Relaxed structures from a DFT study of a C vacancy near the interface of SiO2 on the polar faces of 4H-SiC (model 3)

They can include metastable forms and reference structures, such as a clean host or a free molecule. Learned potentials proposed many of the starting structures, and made any amorphous part.

A periodic cell (C90H8O62Si119), relaxed in r2SCAN:
279
Lattice="11.0972 0 0 -0.4268 11.089 0 -0.2774 0.1456 26.3739" pbc="T T T"
C 4.118 4.481 0.593
C 3.266 7.47 0.581
C 0.032 0.034 0.741
C 8.026 0.77 0.665
C 5.025 1.505 0.685
C 1.953 2.165 0.739
C 10.12 2.992 0.715
C 7.129 3.748 0.665
C 1.146 5.203 0.731
C 5.505 9.629 0.67
C 9.289 5.95 0.784
C 6.306 6.693 0.751
C 0.326 8.156 0.785
C 8.504 8.967 0.816
C 2.41 10.392 0.833
Si 3.712 2.732 1.216
Si 9.765 1.244 1.267
Si 6.732 2.01 1.299
Si 0.717 3.478 1.318
Si 8.842 4.224 1.31
Si 5.844 4.965 1.293
Si 2.858 5.722 1.252
Si 8.022 7.188 1.337
Si 5.006 7.925 1.292
Si 4.184 10.865 1.274
Si -0.112 6.438 1.358
Si 2.022 8.64 1.367
Si 10.224 9.428 1.403
Si 7.168 10.166 1.366
Si 1.619 0.524 1.611
C 3.719 2.735 3.145
C 9.722 1.253 3.193
C 6.722 2.001 3.19
C 0.736 3.474 3.21
C 8.848 4.216 3.205
C 5.854 4.96 3.183
C 2.877 5.708 3.165
C -0.105 6.44 3.242
C 8.009 7.199 3.224
C 5.003 7.921 3.19
C 7.16 10.142 3.24
C 4.165 10.865 3.192
C 2.035 8.645 3.255
C 10.173 9.405 3.282
C 1.609 0.518 3.403
Si 6.296 0.278 3.844
Si 8.434 2.489 3.829
Si 5.431 3.235 3.806
Si 2.45 3.969 3.8
Si 10.559 4.715 3.848
Si 7.571 5.456 3.829
Si 4.578 6.194 3.817
Si 6.714 8.411 3.848
Si 3.339 1.023 3.873
Si 0.304 1.767 3.895
Si 1.603 6.924 3.86
Si 9.717 7.676 3.876
Si 3.737 9.146 3.857
Si 0.765 9.86 3.947
Si 8.874 10.63 3.873
C 6.298 0.274 5.74
C 8.434 2.492 5.73
C 5.439 3.235 5.708
C 2.452 3.955 5.692
C 10.568 4.718 5.743
C 7.574 5.458 5.726
C 4.58 6.192 5.713
C 6.708 8.405 5.75
C 3.327 1.015 5.76
C 0.315 1.755 5.775
C 1.606 6.926 5.753
C 9.709 7.675 5.769
C 3.736 9.149 5.757
C 0.765 9.867 5.829
C 8.866 10.621 5.769
Si 6.721 2.005 6.346
Si 3.736 2.743 6.347
Si 5.863 4.966 6.338
Si 2.876 5.672 6.323
Si 1.61 0.525 6.403
Si 9.708 1.261 6.382
Si 0.751 3.482 6.364
Si 8.86 4.226 6.351
Si -0.103 6.447 6.381
Si 7.997 7.181 6.375
Si 4.995 7.907 6.379
Si 2.052 8.631 6.428
Si 10.144 9.39 6.423
Si 7.15 10.127 6.377
Si 4.17 10.871 6.383
C 6.722 2.01 8.231
C 3.732 2.734 8.229
C 8.869 4.24 8.234
C 5.861 4.975 8.223
C 2.859 5.624 8.178
C 1.609 0.525 8.297
C 9.712 1.26 8.259
C 0.748 3.476 8.251
C -0.096 6.465 8.271
C 7.998 7.192 8.265
C 4.982 7.902 8.286
C 2.062 8.625 8.346
C 10.154 9.397 8.32
C 7.149 10.121 8.268
C 4.164 10.872 8.266
Si 7.153 3.751 8.833
Si 4.157 4.444 8.842
Si 8.004 0.771 8.869
Si 5.007 1.521 8.868
Si 2.038 2.263 8.908
Si 10.137 2.988 8.869
Si 1.156 5.202 8.866
Si 9.292 5.977 8.883
Si 6.283 6.708 8.89
Si 3.283 7.265 8.929
Si 8.446 8.905 8.933
Si 5.432 9.638 8.898
Si 2.47 10.38 8.936
Si 10.565 11.132 8.937
Si 0.356 8.178 8.973
C 8.006 0.792 10.743
C 10.143 3.01 10.749
C 7.159 3.792 10.698
C 4.157 4.481 10.732
C -0.107 0.08 10.85
C 5.005 1.573 10.754
C 2.041 2.314 10.817
C 1.152 5.252 10.761
C 9.302 6.02 10.771
C 6.21 6.78 10.769
C 8.479 8.921 10.849
C 5.448 9.706 10.78
C 2.47 10.484 10.824
C 0.452 8.22 10.895
Si 6.728 2.055 11.289
Si 8.879 4.274 11.309
Si 5.856 5.022 11.304
Si 2.884 5.743 11.266
Si 9.67 1.312 11.434
Si 0.735 3.538 11.395
Si 7.17 10.161 11.403
Si 4.185 10.951 11.406
Si 1.604 0.597 11.45
Si 3.756 2.802 11.455
Si -0.071 6.508 11.463
Si 7.981 7.196 11.45
Si 4.863 8.071 11.481
Si 10.201 9.45 11.536
Si 2.217 8.807 11.613
C 6.718 2.037 13.102
C 8.904 4.292 13.131
C 5.85 5.027 13.122
C 1.606 0.64 13.335
C 0.707 3.567 13.271
C 2.874 5.771 13.313
C 5.024 7.939 13.334
C 7.146 10.146 13.278
C 4.197 10.932 13.294
C 9.62 1.339 13.366
C 3.791 2.833 13.433
C -0.054 6.526 13.385
C 8.023 7.146 13.375
C 2.079 8.81 13.523
C 10.164 9.498 13.495
Si 6.331 0.374 13.79
Si 0.246 1.85 13.848
Si 4.62 6.185 13.848
Si 3.362 1.078 13.924
Si 8.286 2.695 13.868
Si 5.646 3.345 13.89
Si 10.511 4.802 13.881
Si 7.532 5.304 13.881
Si 6.746 8.391 13.871
Si 2.391 3.988 13.981
Si 1.665 7.05 14.019
Si 9.72 7.718 14.021
Si 3.858 9.224 14.038
Si 8.786 10.698 14.01
Si 0.797 10.059 14.113
C 7.16 3.773 15.112
O 6.46 0.579 15.409
O 3.433 0.894 15.546
O 0.118 1.951 15.462
O 10.19 4.86 15.51
O 4.773 5.946 15.468
H 9.708 7.674 15.504
O 6.72 8.281 15.499
O 2.065 3.747 15.631
O 8.473 10.709 15.647
O 1.846 7.189 15.659
O 4.247 9.217 15.661
O 0.98 10.344 15.758
H 7.167 3.771 16.197
Si 1.052 2.751 16.506
Si 5.57 8.771 16.531
Si 7.125 11.128 16.472
Si 2.401 0.253 16.615
Si 10.5 4.945 17.093
Si 4.686 6.052 17.071
Si 1.872 6.793 17.227
O 1.756 1.568 17.339
O 6.332 9.972 17.314
O 7.923 1.234 17.474
O 0.048 3.521 17.513
O 3.161 5.885 17.54
O 0.541 5.985 17.463
O 5.212 7.533 17.508
O 5.501 4.861 17.776
O 2.712 10.594 17.827
O 9.306 5.521 18.028
O 1.836 7.9 18.408
Si 7.612 1.694 18.969
O 7.048 3.207 19.015
Si 5.725 4.12 19.194
O 10.515 7.667 19.434
Si 2.585 10.556 19.439
Si 9.626 6.291 19.45
O 4.474 3.186 19.624
O 6.537 0.709 19.695
Si 0.918 8.24 19.716
O 9.007 1.627 19.79
O 3.842 9.636 19.912
O 1.163 9.851 19.853
O 8.183 6.701 20.03
O 3.071 0.955 20.089
O 5.972 5.249 20.322
O 10.421 5.181 20.345
O 5.888 7.898 20.516
Si 3.858 2.202 20.767
Si 6.769 6.573 20.791
Si 4.782 8.958 21.042
O 1.373 7.626 21.158
Si 6.287 0.626 21.308
Si 9.066 1.696 21.398
O 5.042 1.578 21.683
O 2.926 3.069 21.753
O 9.439 3.189 21.843
Si 10.362 4.509 21.814
O 5.58 10.185 21.758
O 10.129 0.648 22.004
O 7.616 1.248 21.993
O 3.818 8.153 22.049
O 2.819 5.712 22.091
Si 2.479 7.286 22.293
O 0.702 4.176 22.441
O 7.091 6.385 22.373
Si 2.304 4.273 22.622
O 9.636 5.58 22.759
O 8.73 9.623 23.253
Si 8.247 5.992 23.425
Si 9.497 11.042 23.442
O 2.015 7.595 23.853
O -0.131 10.993 24.11
O 2.704 4.194 24.206
O 8.654 7.265 24.316
Si 8.05 8.73 24.421
O 9.03 0.819 24.464
O 7.776 4.888 24.48
O 6.443 8.605 24.516
O 5.281 4.129 24.597
O 7.135 2.413 24.659
O 3.953 9.108 24.685
O 5.958 11.09 24.66
O 4.081 6.404 24.754
Si 3.164 7.726 25.047
Si 3.919 4.82 25.102
Si 7.591 0.976 25.187
Si 6.758 3.864 25.186
Si 5.381 9.663 25.189
Si 0.818 0.369 25.557
O 1.358 1.943 25.693
O 8.533 9.427 25.79
O 1.741 10.525 25.782
H 4.759 1.628 25.96
H 9.87 3.157 25.99
H 0.814 5.346 26.006
H 6.049 6.84 26.029
H 9.045 6.112 26.069
H 0.048 8.316 26.061

A periodic cell (C90H8O62Si119, charge -2), relaxed in r2SCAN:
279
Lattice="11.0972 0 0 -0.4268 11.089 0 -0.2774 0.1456 26.3739" pbc="T T T"
C 4.124 4.484 0.585
C 3.276 7.474 0.573
C 0.038 0.041 0.727
C 8.032 0.777 0.654
C 5.031 1.511 0.674
C 1.959 2.172 0.726
C 10.127 2.999 0.702
C 7.134 3.751 0.656
C 1.153 5.209 0.717
C 6.314 6.698 0.736
C 5.512 9.634 0.658
C 9.297 5.953 0.77
C 0.333 8.162 0.769
C 8.511 8.976 0.803
C 2.416 10.398 0.818
Si 3.718 2.736 1.215
Si 2.864 5.726 1.249
Si 9.772 1.252 1.264
Si 6.737 2.014 1.298
Si 0.723 3.485 1.313
Si 8.849 4.229 1.307
Si 5.852 4.97 1.289
Si -0.106 6.444 1.349
Si 8.03 7.193 1.325
Si 5.016 7.93 1.288
Si 4.189 10.872 1.27
Si 2.029 8.648 1.36
Si 10.231 9.435 1.395
Si 7.175 10.174 1.361
Si 1.626 0.533 1.602
C 3.726 2.741 3.133
C 2.884 5.714 3.149
C 9.729 1.262 3.182
C 6.728 2.007 3.18
C 0.742 3.481 3.197
C 8.855 4.222 3.193
C 5.862 4.965 3.168
C -0.099 6.446 3.224
C 8.017 7.205 3.204
C 5.011 7.929 3.174
C 2.04 8.655 3.237
C 7.165 10.151 3.225
C 4.17 10.872 3.178
C 10.177 9.415 3.264
C 1.614 0.53 3.387
Si 6.299 0.284 3.844
Si 8.439 2.496 3.829
Si 5.437 3.242 3.806
Si 2.456 3.975 3.797
Si 10.567 4.723 3.846
Si 7.58 5.463 3.824
Si 4.587 6.2 3.811
Si 6.725 8.418 3.84
Si 3.345 1.031 3.875
Si 0.311 1.778 3.897
Si 1.608 6.931 3.851
Si 9.726 7.684 3.867
Si 3.743 9.153 3.854
Si 0.767 9.873 3.938
Si 8.878 10.64 3.869
C 6.298 0.279 5.73
C 8.437 2.5 5.72
C 5.444 3.241 5.696
C 2.459 3.962 5.675
C 10.576 4.726 5.732
C 7.585 5.464 5.708
C 4.592 6.197 5.689
C 1.61 6.935 5.726
C 9.721 7.685 5.747
C 6.723 8.413 5.723
C 3.741 9.154 5.741
C 3.331 1.023 5.753
C 0.32 1.769 5.77
C 0.761 9.886 5.801
C 8.865 10.636 5.754
Si 6.721 2.01 6.349
Si 5.872 4.973 6.336
Si 2.884 5.682 6.313
Si 1.614 0.535 6.411
Si 9.712 1.274 6.387
Si 3.741 2.755 6.356
Si 0.763 3.498 6.376
Si 8.868 4.233 6.354
Si -0.092 6.456 6.379
Si 8.012 7.189 6.364
Si 5.014 7.911 6.368
Si 2.041 8.646 6.41
Si 10.143 9.403 6.412
Si 7.151 10.132 6.375
Si 4.169 10.873 6.391
C 2.875 5.648 8.138
C 6.718 2.008 8.222
C 3.739 2.752 8.225
C 8.878 4.242 8.225
C 5.878 4.977 8.203
C 8.023 7.196 8.238
C 5.013 7.901 8.239
C 1.612 0.537 8.299
C 9.713 1.275 8.255
C 0.766 3.5 8.253
C -0.087 6.473 8.252
C 2.033 8.646 8.283
C 10.142 9.415 8.293
C 7.143 10.124 8.256
C 4.159 10.868 8.266
Si 7.16 3.747 8.836
Si 10.99 0.053 8.934
Si 8.001 0.771 8.865
Si 4.997 1.523 8.881
Si 2.049 2.279 8.921
Si 10.159 3.006 8.88
Si 4.161 4.482 8.864
Si 1.197 5.24 8.897
Si 9.313 5.976 8.884
Si 6.32 6.699 8.875
Si 3.289 7.328 8.88
Si 8.439 8.909 8.925
Si 5.423 9.616 8.901
Si 2.457 10.359 8.937
Si 0.328 8.191 8.958
C 7.994 0.764 10.73
C 7.181 3.748 10.694
C 4.164 4.58 10.716
C 6.4 6.696 10.743
C 10.98 0.083 10.836
C 4.977 1.544 10.762
C 2.059 2.304 10.823
C 10.188 3.027 10.754
C 1.254 5.348 10.768
C 9.342 5.987 10.763
C 8.434 8.918 10.831
C 5.391 9.588 10.782
C 2.444 10.341 10.83
C 0.259 8.243 10.867
Si 3.059 6.444 11.077
Si 6.714 2.024 11.279
Si 8.898 4.259 11.311
Si 5.873 4.99 11.291
Si 1.614 0.555 11.444
Si 9.674 1.32 11.415
Si 0.819 3.613 11.413
Si 8.051 7.16 11.44
Si 7.118 10.121 11.389
Si 4.147 10.868 11.404
Si 3.752 2.885 11.462
Si -0.054 6.491 11.451
Si 5.026 7.773 11.458
Si 10.119 9.463 11.516
Si 1.979 8.585 11.586
C 6.716 2.018 13.089
C 8.916 4.282 13.139
C 5.846 5.007 13.112
C 1.602 0.613 13.325
C 9.618 1.334 13.332
C 0.736 3.568 13.305
C 5.055 7.906 13.341
C 7.136 10.14 13.263
C 4.179 10.901 13.292
C -0.055 6.52 13.375
C 8.028 7.134 13.373
C 3.787 2.824 13.466
C 2.055 8.757 13.53
C 10.139 9.492 13.482
Si 6.312 0.358 13.765
Si 0.248 1.839 13.823
Si 8.287 2.68 13.849
C 2.878 5.735 13.809
Si 3.352 1.062 13.92
Si 5.642 3.328 13.88
Si 10.536 4.802 13.88
Si 7.525 5.287 13.873
Si 4.629 6.158 13.931
Si 6.75 8.386 13.871
Si 9.72 7.703 14.011
Si 3.851 9.173 13.994
Si 8.775 10.702 13.986
Si 2.406 3.996 14.114
Si 1.64 7.018 14.136
Si 0.79 10.022 14.091
C 7.17 3.745 15.102
O 6.42 0.584 15.39
O 0.065 1.85 15.441
O 10.28 4.891 15.532
O 5.165 5.999 15.512
H 9.699 7.676 15.494
O 6.774 8.368 15.509
O 3.386 0.863 15.556
O 4.237 9.16 15.643
O 8.455 10.759 15.631
O 2.02 3.584 15.741
O 0.941 10.293 15.748
O 1.48 7.331 15.787
H 7.175 3.75 16.188
Si 7.101 11.16 16.441
Si 0.96 2.617 16.535
Si 5.586 8.804 16.516
Si 2.358 0.184 16.6
Si 10.554 4.878 17.115
Si 4.797 6.126 17.056
Si 1.834 6.769 17.243
O 3.229 5.987 17.32
O 6.306 10.028 17.316
O 1.643 1.427 17.385
O 7.885 1.271 17.459
O -0.097 3.373 17.515
O 5.284 7.599 17.561
O 0.697 5.733 17.652
O 2.698 10.533 17.815
O 5.496 4.93 17.884
O 9.352 5.537 18.003
O 1.841 7.808 18.499
Si 7.589 1.697 18.959
O 7.031 3.209 19.067
Si 5.711 4.128 19.25
Si 9.624 6.27 19.437
Si 2.57 10.527 19.419
O 10.493 7.657 19.462
O 6.522 0.702 19.692
O 4.458 3.178 19.651
O 8.986 1.615 19.785
Si 0.902 8.212 19.752
O 3.831 9.621 19.919
O 1.155 9.824 19.867
O 8.162 6.652 20.005
O 3.063 0.929 20.078
O 5.964 5.207 20.432
O 10.398 5.163 20.36
O 5.881 7.873 20.521
Si 3.842 2.172 20.769
Si 6.77 6.556 20.805
Si 4.771 8.934 21.035
O 1.321 7.626 21.22
Si 6.275 0.602 21.3
Si 9.046 1.686 21.389
O 5.023 1.543 21.689
O 2.912 3.036 21.766
Si 10.349 4.489 21.821
O 5.576 10.159 21.751
O 9.41 3.178 21.851
O 10.125 0.65 21.991
O 7.603 1.223 21.991
O 3.804 8.124 22.04
O 2.79 5.694 22.089
Si 2.462 7.271 22.308
O 0.69 4.137 22.442
O 7.127 6.433 22.386
Si 2.291 4.249 22.624
O 9.65 5.56 22.788
O 8.744 9.624 23.241
Si 8.264 6.004 23.439
Si 9.503 11.047 23.432
O 2.018 7.584 23.871
O -0.124 11.006 24.097
O 2.703 4.187 24.205
O 8.684 7.277 24.324
O 9.032 0.823 24.449
Si 8.062 8.737 24.415
O 7.76 4.906 24.481
O 6.456 8.609 24.503
O 7.149 2.421 24.645
O 5.279 4.116 24.588
O 5.966 11.093 24.648
O 4.088 6.396 24.74
O 3.969 9.099 24.67
Si 3.922 4.814 25.101
Si 3.178 7.721 25.052
Si 7.596 0.983 25.181
Si 6.757 3.865 25.185
Si 5.391 9.665 25.183
Si 0.823 0.378 25.55
O 1.363 1.953 25.676
O 8.535 9.448 25.776
O 1.749 10.537 25.764
H 4.765 1.634 25.95
H 9.876 3.163 25.978
H 0.822 5.35 25.992
H 6.053 6.842 26.015
H 0.055 8.323 26.045
H 9.056 6.109 26.057

A periodic cell (C90H8O62Si119, charge -4), relaxed in r2SCAN:
279
Lattice="11.0972 0 0 -0.4268 11.089 0 -0.2774 0.1456 26.3739" pbc="T T T"
C 4.097 4.517 0.589
C 3.248 7.502 0.565
C 0.01 0.07 0.728
C 8.004 0.805 0.653
C 4.997 1.545 0.679
C 1.932 2.211 0.721
C 10.102 3.03 0.71
C 7.101 3.781 0.669
C 1.128 5.242 0.717
C 6.283 6.728 0.748
C 5.484 9.655 0.654
C 9.266 5.984 0.779
C 0.305 8.193 0.771
C 8.478 9.004 0.814
C 2.392 10.432 0.814
Si 3.684 2.775 1.219
Si 9.743 1.285 1.267
Si 6.709 2.032 1.316
Si 0.702 3.521 1.325
Si 8.823 4.256 1.323
Si 5.818 5.007 1.309
Si 2.839 5.759 1.257
Si 7.998 7.22 1.339
Si 4.981 7.96 1.298
Si 4.172 10.899 1.278
Si -0.129 6.472 1.358
Si 2.01 8.677 1.362
Si 10.201 9.465 1.397
Si 7.137 10.21 1.368
Si 1.601 0.572 1.599
C 3.708 2.782 3.141
C 9.71 1.293 3.186
C 6.71 2.04 3.189
C 0.73 3.517 3.211
C 8.835 4.254 3.205
C 5.84 4.997 3.187
C 2.866 5.749 3.161
C -0.118 6.476 3.232
C 7.998 7.23 3.217
C 4.997 7.958 3.188
C 2.021 8.684 3.236
C 7.147 10.178 3.232
C 4.151 10.908 3.177
C 10.155 9.443 3.259
C 1.6 0.57 3.38
Si 6.28 0.322 3.829
Si 8.42 2.53 3.826
Si 5.426 3.268 3.821
Si 2.447 4.017 3.813
Si 10.548 4.752 3.844
Si 7.559 5.486 3.837
Si 4.571 6.234 3.826
Si 1.592 6.963 3.849
Si 6.711 8.448 3.848
Si 3.728 9.193 3.835
Si 3.341 1.068 3.874
Si 0.298 1.812 3.891
Si 9.711 7.712 3.871
Si 0.752 9.911 3.914
Si 8.862 10.667 3.861
C 6.308 0.314 5.725
C 8.441 2.527 5.726
C 5.446 3.277 5.719
C 2.464 4.018 5.716
C 10.572 4.752 5.738
C 7.578 5.494 5.732
C 4.585 6.238 5.723
C 1.607 6.967 5.733
C 6.723 8.446 5.735
C 3.742 9.196 5.725
C 8.87 10.666 5.748
C 3.334 1.067 5.757
C 0.323 1.806 5.767
C 9.717 7.709 5.758
C 0.749 9.931 5.767
Si 1.614 0.569 6.391
Si 9.719 1.299 6.378
Si 6.726 2.04 6.351
Si 3.742 2.796 6.374
Si 0.761 3.528 6.38
Si 8.864 4.258 6.357
Si 5.861 5.006 6.36
Si 2.882 5.744 6.377
Si -0.094 6.476 6.381
Si 8.003 7.218 6.375
Si 5.006 7.961 6.375
Si 2.03 8.701 6.359
Si 10.146 9.432 6.397
Si 7.159 10.167 6.368
Si 4.178 10.912 6.373
C 6.724 2.038 8.235
C 8.867 4.258 8.238
C 5.849 5.011 8.248
C 1.997 8.729 8.19
C 4.176 10.912 8.246
C 1.611 0.568 8.277
C 9.724 1.288 8.253
C 3.733 2.8 8.259
C 0.761 3.52 8.267
C 2.864 5.75 8.256
C -0.095 6.476 8.261
C 7.999 7.217 8.259
C 4.995 7.968 8.254
C 10.146 9.428 8.28
C 7.165 10.158 8.252
Si 7.146 3.777 8.848
Si -0.09 0.056 8.921
Si 8.016 0.796 8.866
Si 5.003 1.554 8.882
Si 2.041 2.285 8.922
Si 10.149 3.011 8.879
Si 4.128 4.535 8.912
Si 1.179 5.244 8.925
Si 9.294 5.993 8.885
Si 6.273 6.749 8.891
Si 3.232 7.519 8.929
Si 0.345 8.201 8.929
Si 8.454 8.93 8.92
Si 5.454 9.679 8.897
Si 2.469 10.404 8.903
C 8.03 0.791 10.736
C 7.146 3.783 10.714
C 5.002 1.566 10.768
C 2.053 2.25 10.828
C 10.145 2.981 10.758
C 4.102 4.563 10.811
C 1.131 5.179 10.818
C 9.294 5.985 10.769
C 6.249 6.768 10.77
C 0.428 8.152 10.812
C 8.503 8.91 10.827
C 5.52 9.718 10.777
C 2.526 10.327 10.764
C -0.503 11.131 10.826
Si 2.548 8.203 11.227
Si 6.732 2.037 11.294
Si 8.879 4.25 11.322
Si 5.842 5.029 11.331
Si 1.674 0.463 11.417
Si 9.699 1.276 11.413
Si 0.743 3.477 11.418
Si -0.076 6.478 11.438
Si 7.999 7.181 11.432
Si 7.208 10.155 11.389
Si 4.182 10.888 11.384
Si 3.748 2.812 11.475
Si 4.94 8.049 11.471
Si 10.256 9.39 11.486
Si 2.76 5.786 11.578
C 6.743 1.998 13.106
C 8.929 4.252 13.152
C 5.869 4.988 13.151
C 1.648 0.545 13.312
C 9.65 1.283 13.333
C 0.733 3.488 13.312
C 7.185 10.11 13.272
C 4.219 10.868 13.291
C -0.036 6.479 13.369
C 8.052 7.115 13.355
C 5.084 7.892 13.36
C 3.803 2.767 13.46
C 10.206 9.438 13.463
C 2.867 5.63 13.56
C 2.153 8.671 13.566
Si 6.351 0.324 13.764
Si 0.279 1.752 13.82
Si 3.386 1.002 13.909
Si 8.314 2.646 13.88
Si 5.665 3.295 13.916
Si 10.553 4.757 13.875
Si 7.558 5.269 13.909
Si 4.645 6.146 13.886
Si 6.786 8.352 13.866
Si 9.748 7.671 13.991
Si 3.872 9.143 14.02
Si 0.878 9.927 14.044
Si 8.834 10.649 13.975
Si 2.407 3.888 14.082
Si 1.669 6.985 14.077
C 7.193 3.719 15.129
O 6.475 0.526 15.398
O 0.118 1.784 15.444
O 10.331 4.859 15.538
O 4.896 5.971 15.516
H 9.72 7.637 15.479
O 6.816 8.288 15.512
O 3.415 0.844 15.554
O 8.524 10.701 15.634
O 2.042 3.579 15.734
O 4.308 9.165 15.675
O 0.996 10.231 15.73
O 1.65 7.063 15.762
H 7.2 3.718 16.213
Si 7.168 11.106 16.434
Si 0.994 2.579 16.525
Si 5.644 8.76 16.518
Si 2.388 0.142 16.578
Si 10.571 4.835 17.121
Si 4.775 6.082 17.094
Si 1.869 6.677 17.291
O 6.398 9.965 17.324
O 1.686 1.396 17.377
O 7.933 1.223 17.458
O -0.066 3.329 17.509
O 3.255 5.919 17.575
O 5.327 7.543 17.555
O 0.692 5.694 17.713
O 5.56 4.872 17.821
O 2.73 10.513 17.81
O 9.358 5.491 18.002
O 1.804 7.827 18.444
Si 7.612 1.656 18.949
O 7.052 3.17 19.058
Si 5.735 4.096 19.212
Si 9.625 6.255 19.424
O 10.485 7.649 19.446
Si 2.573 10.522 19.407
O 4.472 3.16 19.616
O 6.532 0.672 19.679
Si 0.895 8.213 19.726
O 9.001 1.586 19.787
O 1.148 9.826 19.84
O 3.824 9.612 19.924
O 8.158 6.647 19.972
O 3.057 0.927 20.063
O 5.966 5.198 20.376
O 10.393 5.168 20.37
O 5.881 7.863 20.51
Si 3.841 2.173 20.747
Si 6.77 6.541 20.78
Si 4.771 8.922 21.034
O 1.332 7.633 21.188
Si 6.273 0.592 21.288
Si 9.042 1.679 21.392
O 5.019 1.533 21.662
O 2.92 3.051 21.736
O 5.579 10.149 21.74
O 9.396 3.179 21.832
Si 10.341 4.485 21.83
O 10.112 0.646 22.002
O 7.589 1.232 21.975
O 3.808 8.106 22.029
O 2.763 5.695 22.068
Si 2.452 7.273 22.305
O 0.686 4.115 22.426
O 7.127 6.393 22.352
Si 2.288 4.249 22.62
O 9.644 5.548 22.804
O 8.705 9.637 23.241
Si 8.248 5.998 23.442
Si 9.47 11.053 23.452
O 1.998 7.606 23.85
O -0.159 11.014 24.107
O 2.696 4.192 24.191
O 8.655 7.293 24.29
O 8.985 0.847 24.433
Si 8.024 8.749 24.421
O 7.735 4.912 24.481
O 6.419 8.618 24.492
O 7.108 2.441 24.647
O 5.255 4.144 24.579
O 3.941 9.12 24.645
O 5.938 11.105 24.634
O 4.05 6.413 24.717
Si 3.9 4.835 25.116
Si 3.154 7.743 25.06
Si 7.557 1.002 25.194
Si 6.722 3.883 25.208
Si 5.36 9.68 25.193
Si 0.792 0.404 25.562
O 1.317 1.983 25.661
O 8.499 9.458 25.774
O 1.721 10.567 25.754
H 4.726 1.676 25.954
H 9.856 3.201 25.986
H 0.79 5.385 25.993
H 6.03 6.867 26.028
H 0.024 8.353 26.047
H 9.025 6.14 26.066
